Computed values

ωB97X-D3(BJ) run on gaseous Cr(C2H4)(CO)4⁺, quartet, cation of: tetracarbonyl(ethylene)chromium (remark: a ground state's spin is unsure) finished: Hirshfeld charge on Cr = 0.34 e, net charge on the bound ethylene molecule from Hirshfeld population analysis = 0.23 e, Hirshfeld charge q(CO) of each carbonyl ligand = 0.11 e, Hirshfeld N_α − N_β for the Cr atom = 2.69, spin population on the ethene ligand (Hirshfeld) = 0.10, Hirshfeld spin density on each carbonyl ligand = 0.04